compound & symmetry & system & method & remark & isotropic ⁶⁹Ga hyperfine coupling a [MHz] & axial ⁶⁹Ga hyperfine coupling b (A∥ = a + 2b) [MHz] \\
\hline
wurtzite GaN & P63mc & Fe on Ga's site next to Sc on Ga's site, charge 0, spin 5/2, about C1 symmetry, nucleus: Ga with 4 N at 1.94 to 1.96 Å, 3.2 Å from the atom with the most spin & PBEsol on HSE06 geometries & the isotropic part lacks core polarization & 10.4 & 1.42 \\